Simulation summary

Crystal; Symmetry; System; Theory; Remark; Surface energy per unit area [J m-2]
CoCuAl₃; R3m; (112̄0) facet, 4.1 Å film; hybrid DFT (HSE06); doubtful: it includes the strain energy of another functional's geometry; 1.18
Au₄ZnGe; Fddd; (010) facet, 4.5 Å film; DFT (r2SCAN); doubtful: it includes the strain energy of another functional's geometry; 0.79
Pt5Cu2Ga; Pbam; (100) surface, 5.4 Å film; r2SCAN+SOC; doubtful: it includes the strain energy of another functional's geometry; 1.94
SrHN; Cmcm; (001) facet, 8.1 Å film; optB88-vdW; doubtful: it includes the strain energy of another functional's geometry; 0.48
La₃CoAl₃Sn₂; P6̄2m; (101̄0) facet, 19.2 Å film; DFT-LDA; doubtful: it includes the strain energy of another functional's geometry; 1.00
MgCdHg₂Te₄; R3m; (112̄0) facet, 4.6 Å film; DFT (r2SCAN); -; 0.20
BaIrIn₂; R3m; (112̄0) facet, 4.7 Å film; DFT (PBEsol); -; 0.72
BaCaCdAs₂; Cmc2₁; (100) facet, 4.4 Å film; TM; doubtful: it includes the strain energy of another functional's geometry; 0.87
In₂Al₂AsSb₃; P1; (010) facet, 11.0 Å film; r2SCAN+SOC; doubtful: it includes the strain energy of another functional's geometry; 0.52
Ti₂Au₃; P4/nmm; (100) facet, 8.4 Å film; MACE-MPA-0 (machine-learned potential); -; 1.53
Sc₆Au₅Ag; Cmmm; (010) facet, 14.3 Å film; hybrid DFT (HSE06); doubtful: it includes the strain energy of another functional's geometry; 1.22
InAlAsSb; R3m; (112̄0) facet, 6.5 Å film; r2SCAN+SOC; doubtful: it includes the strain energy of another functional's geometry; 0.57
Y2ScInN4; Pmm2; (100) surface, 11.9 Å film; MACE-MPA-0 (machine-learned potential); -; 0.92
Au₃Cu; I4/mmm; (100) facet, 5.9 Å film; MACE-MPA-0 (machine-learned potential); -; 0.93
Fr₂ThI₆; P3̄m1; (101̄0) facet, 21.8 Å film; MS2; doubtful: it includes the strain energy of another functional's geometry; 0.06
MoSn₂O₆; P4₂/mnm; (001) facet, 19.4 Å film; DFT (PBEsol); doubtful; 0.23
VAu₃; P4/nmm; (100) facet, 7.8 Å film; DFT (r2SCAN); -; 1.28
Fe8Ir; I4/mmm; (110) surface, 12.1 Å film; PET-OMat-S (machine-learned potential); -; 2.59
SrMg₂In₆; Immm; (100) facet, 4.4 Å film; DFT (r2SCAN); -; 0.60
Sc₅GeTe₅; C2/m; (100) facet, 12.1 Å film; DFT (PBEsol); -; 1.02
RhSn₄; P4/nbm; (100) facet, 12.6 Å film; HSE12; doubtful: it includes the strain energy of another functional's geometry; 1.00
Sc₆Ag₅Sn; Immm; (001) facet, 7.2 Å film; DFT (PBEsol); -; 1.30
MgAuZn₂; I4/mmm; (100) facet, 8.1 Å film; DFT (PBEsol); -; 1.12
MgB; R3̄m; (112̄0) facet, 7.8 Å film; hybrid DFT (HSE06); doubtful: it includes the strain energy of another functional's geometry; 1.73
Cd₃ZnS₃Te; P3m1; (112̄0) facet, 4.1 Å film; PET-OMAD-S+D3(BJ) (machine-learned potential); -; 0.44
PtNi₃; C2/m; (010) facet, 6.5 Å film; hybrid DFT (HSE06); doubtful: it includes the strain energy of another functional's geometry; 1.88
FeNi₅; Pmmm; (110) facet, 4.0 Å film; EAM (force field); -; 1.63
TaRh₂; Cmmm; (100) facet, 7.8 Å film; DFT (r2SCAN); -; 2.84
Ag₃CuAl₂; P4mm; (110) facet, 4.3 Å film; HSEsol; doubtful: it includes the strain energy of another functional's geometry; 1.14
YScIr; Pnma; (001) surface, 12.8 Å film; hybrid DFT (HSE06); doubtful: it includes the strain energy of another functional's geometry; 1.19
NbWMo₄; Cmm2; (100) facet, 7.9 Å film; mBEEF; doubtful: it includes the strain energy of another functional's geometry; 3.32
YFeB; P4/nmm; (100) facet, 8.8 Å film; rev-vdW-DF2; doubtful: it includes the strain energy of another functional's geometry; 2.11